Calculations on the reaction SiBr* → Br* + Si* on Si-terminated C54-TiSi2(111) with harmonic transition-state theory on r2SCAN+rVV10//rev-vdW-DF2 (remark: the same calculation in rev-vdW-DF2 missed its lab check on barriers; the surface itself rearranges) yield a base-10 logarithm of the per-site reverse rate constant in s⁻¹ at 300 °C and unit coverages of 8.6.
Calculations on the surface reaction MoF₆_ads → MoF₅_ads + F_ads on single-crystal Mo(321) with harmonic transition-state theory on r2SCAN+rVV10//rev-vdW-DF2 (remark: the same calculation in rev-vdW-DF2 missed its lab check on barriers; it probably has a faster way to split; no saddle, as the path falls straight to the products; a reactant or product has no intact minimum; further bonds break past the saddle) yield a base-10 logarithm of the per-site reverse rate constant in s⁻¹ at 300 °C and unit coverages of -10.0.
With harmonic transition-state theory on rev-vdW-DF2, we obtain for the reaction HI* + O* → OH* + I* on Si-terminated hexagonal MoSi2(10-11) (remark: this method missed its lab check on barriers; the surface itself rearranges) a base-10 logarithm of the per-site reverse rate constant in s⁻¹ at 300 °C and unit coverages of 1.6.
With harmonic transition-state theory on RPBE//rev-vdW-DF2, we obtain for cleavage of CO₂* into CO* and O* on Rh(111) with 9.9 CO per nm² preadsorbed (1.01 nm² cell) (remark: the barrier may be too high, as the path starts above the reactants' lowest state) a base-10 logarithm of the per-site reverse rate constant in s⁻¹ at 300 °C and unit coverages of 3.4 and a log10 γ (reaction probability per gas-phase collision with the surface, no blocking by the layer, 300 °C) of -24.1.
Calculations on the reaction Ir(cod)(Cp)* → Ir(cyclo[CCH2CH2CHCHCH2CH2CH])(Cp)* + H* on Ir(111) (cod: 1,5-cyclooctadiene) with harmonic transition-state theory on RPBE//rev-vdW-DF2 yield a base-10 logarithm of the per-site reverse rate constant in s⁻¹ at 300 °C and unit coverages of -11.2 and a reactive sticking coefficient at 300 °C (log10) of -21.8.
Calculations on the reaction Ru(C2H5)Cp(CO)2* → Ru(cyclo[CCHCHCHCH])(C2H5)(CO)2* + H* on Ru(10-11) with harmonic transition-state theory on r2SCAN+rVV10//rev-vdW-DF2 (remark: the same calculation in rev-vdW-DF2 missed its lab check on barriers; a ligand is bound by another atom than usual; a pose with a barely broken bond is lower) yield a base-10 logarithm of the per-site reverse rate constant in s⁻¹ at 300 °C and unit coverages of -4.6.